DFT results

compound  system  functional  remark  C_Q (e²qQ/h) of ¹⁷O [MHz]
amorphous indium-gallium oxide (1:5 In:Ga)  O atom (bonded to 3 Ga at 1.87 to 2.03 Å), pristine, quenched model 8  HSE06 on r²SCAN geometries  such values missed their lab check; a learned potential made the glass  3.25